compound, space group, system, theory, mean U_LR [eV], mean linear-response V (metal–ligand) [eV], d character of the VBM (PBEsol+U+V) [%]
calcite-type VBO3, R-3c, element: V, PBEsol+U+V, 6.07, 1.03, 28
Bi2FeAlO6, R3, element: Fe, PBEsol+U+V, 6.00, 0.94, 2
CuFe3O6, Pc, element: Fe, PBEsol+U+V, 6.43, 1.18, 17
α-MnO2, -, element: Mn, PBEsol+U+V, 7.70, 1.36, 6
Co3CrI8, Cc, element: Cr, PBEsol+U+V, 6.04, 0.12, 18
BiMnO3, C2/c, element: Mn, PBEsol+U+V, 7.53, 1.05, 20
Cs2VAs2, Ibam, element: V, PBEsol+U+V, 5.75, 0.65, 0.0
Cs2Co2O5, C2/c, element: Co, PBEsol+U+V, 7.56, 1.75, 10
MnV2O5, C2/c, element: Mn, PBEsol+U+V, 7.48, 1.07, 31
AgCo2GaSe4, Pmn21, element: Co, PBEsol+U+V, 6.47, 0.52, 27
grattarolaite (Fe3O3(PO4)), R3m, element: Fe, PBEsol+U+V, 6.38, 1.34, 12
RbCoF4, Cmcm, element: Co, PBEsol+U+V, 5.99, 1.27, 15